First-principles data

[DFT (PBE)] ZrNi, (010)-oriented film, thickness ≈ 10 Å, Hf substituted for the outermost Zr: density of electronic states g(E) within roughly 0.2 eV on either side of the Fermi level = 0.884 states/eV per atom
[DFT (PBE)] CuSe (space group P63/mmc, no. 194), (10-10)-oriented surface, t_film = 13.4 Å: density of electronic states g(E) within roughly 0.2 eV on either side of the Fermi level = 0.690 states/eV per atom
[AM05] MnP-type PtSi, (010)-oriented surface, t_film = 7.3 Å: density of electronic states g(E) within roughly 0.2 eV on either side of the Fermi level = 0.363 states/eV per atom
[DFT (PBEsol)] TiN: density of electronic states g(E) within roughly 0.2 eV on either side of the Fermi level = 0.421 states/eV per atom, average Fermi velocity = 7.066 10⁵ m/s
[rVV10] GeAlAsSe (space group P4/mmm), (110) surface, 5.5 Å film: density of electronic states g(E) within roughly 0.2 eV on either side of the Fermi level = 0.229 states/eV per atom
[DFT-LDA] B2 PtAl, (110)-oriented surface, t_film = 10.9 Å: density of electronic states g(E) within roughly 0.2 eV on either side of the Fermi level = 0.409 states/eV per atom
[DFT (PBEsol)] CoPdGe (space group P4/nmm), (100) surface, 3.6 Å film: density of electronic states g(E) within roughly 0.2 eV on either side of the Fermi level = 1.038 states/eV per atom, spin polarisation in the vicinity of the Fermi level = -56.97 %, largest local magnetic moment (spin contribution) = 1.406 μB
[DFT-LDA] NiSi, (100) film, about 8 Å thick: density of electronic states g(E) within roughly 0.2 eV on either side of the Fermi level = 0.577 states/eV per atom
[DFT-LDA] ZrGe (space group P63/mmc, no. 194): density of electronic states g(E) within roughly 0.2 eV on either side of the Fermi level = 0.344 states/eV per atom, average Fermi velocity = 4.457 10⁵ m/s
[DFT (PBE)] CaGa (space group Cmcm, no. 63), (100)-oriented surface, t_film = 3.9 Å: density of electronic states g(E) within roughly 0.2 eV on either side of the Fermi level = 0.505 states/eV per atom
[DFT (PBE)] cubic TiC, (001)-oriented surface, t_film = 12.9 Å: density of electronic states g(E) within roughly 0.2 eV on either side of the Fermi level = 0.146 states/eV per atom
[optB88-vdW] La2Sn (space group P63/mmc): density of electronic states g(E) within roughly 0.2 eV on either side of the Fermi level = 1.740 states/eV per atom
[r2SCAN meta-GGA] Sb2Te3 (space group Immm, no. 71): density of electronic states g(E) within roughly 0.2 eV on either side of the Fermi level = 0.624 states/eV per atom
[DFT-LDA] layered LiTiO2, (11-20)-oriented surface, t_film = 8.6 Å: density of electronic states g(E) within roughly 0.2 eV on either side of the Fermi level = 0.396 states/eV per atom
[DFT (PBEsol)] CrB-type ScSi: density of electronic states g(E) within roughly 0.2 eV on either side of the Fermi level = 0.520 states/eV per atom, average Fermi velocity = 4.305 10⁵ m/s
[revPBE] PtCu4 (space group R-3m), (10-11) surface, 9.1 Å film (remark: doubtful: the k-mesh, or the interpolation on it, may be too coarse): density of electronic states g(E) within roughly 0.2 eV on either side of the Fermi level = 0.375 states/eV per atom
[DFT (PBE)] ZrNb3C4 (space group R-3m, no. 166): density of electronic states g(E) within roughly 0.2 eV on either side of the Fermi level = 0.332 states/eV per atom
[RPBE] LiIr (space group P-6m2, no. 187): density of electronic states g(E) within roughly 0.2 eV on either side of the Fermi level = 0.635 states/eV per atom
[AM05] RuIrGeSi (space group P4mm, no. 99), (110)-oriented surface, t_film = 8.2 Å: density of electronic states g(E) within roughly 0.2 eV on either side of the Fermi level = 0.559 states/eV per atom
[DFT (PBEsol)] NaTl-type LiAl, (110)-oriented surface, t_film = 11.2 Å: density of electronic states g(E) within roughly 0.2 eV on either side of the Fermi level = 0.238 states/eV per atom
[WC] RhPb2 (space group I4/mcm): density of electronic states g(E) within roughly 0.2 eV on either side of the Fermi level = 0.574 states/eV per atom
[DFT (PBE)] Ta3CN2 (space group Amm2, no. 38), (010)-oriented surface, t_film = 13.8 Å: density of electronic states g(E) within roughly 0.2 eV on either side of the Fermi level = 0.366 states/eV per atom
[vdW-DF2] K (space group Im-3m, no. 229), (110)-oriented surface, t_film = 3.7 Å: density of electronic states g(E) within roughly 0.2 eV on either side of the Fermi level = 0.656 states/eV per atom
[LDA (VWN)] D0a TaNi3, (001)-oriented surface, t_film = 13.5 Å: density of electronic states g(E) within roughly 0.2 eV on either side of the Fermi level = 0.598 states/eV per atom
[DFT (PBEsol)] hexagonal MoP, (11-20)-oriented surface, t_film = 9.6 Å: density of electronic states g(E) within roughly 0.2 eV on either side of the Fermi level = 0.907 states/eV per atom
[BLYP] NaCl-type CrTe, (001)-oriented surface, t_film = 14.3 Å: density of electronic states g(E) within roughly 0.2 eV on either side of the Fermi level = 0.524 states/eV per atom, spin polarisation in the vicinity of the Fermi level = 96.12 %, largest local magnetic moment (spin contribution) = 3.794 μB
[DFT (PBEsol)] Ru2Ir, (0001)-oriented film, ~13 Å thick ({111} of the parent cubic lattice): density of electronic states g(E) within roughly 0.2 eV on either side of the Fermi level = 1.167 states/eV per atom
[RPBE] hcp Na, (0001)-oriented surface, t_film = 12.4 Å: density of electronic states g(E) within roughly 0.2 eV on either side of the Fermi level = 0.499 states/eV per atom
[DFT (PBEsol)] Heusler Co2NiGe (space group Fm-3m, no. 225): density of electronic states g(E) within roughly 0.2 eV on either side of the Fermi level = 1.241 states/eV per atom, average Fermi velocity = 2.328 10⁵ m/s, spin polarisation in the vicinity of the Fermi level = -56.66 %, C11 = 214.9 GPa, C12 = 219.3 GPa, C44 = 143.5 GPa
[r2SCAN meta-GGA] SnGe3 (space group C2/m, no. 12): density of electronic states g(E) within roughly 0.2 eV on either side of the Fermi level = 0.053 states/eV per atom
[DFT (PBE)] CrNbSe4 (space group Pmn21, no. 31), ultrathin sheet, 1-layer-thick film: density of electronic states g(E) within roughly 0.2 eV on either side of the Fermi level = 0.349 states/eV per atom, spin polarisation in the vicinity of the Fermi level = 8.75 %, largest local magnetic moment (spin contribution) = 2.869 μB
[vdW-DF-cx] Co2NiSi6 (space group Immm), (100) surface, 7.6 Å film: density of electronic states g(E) within roughly 0.2 eV on either side of the Fermi level = 0.545 states/eV per atom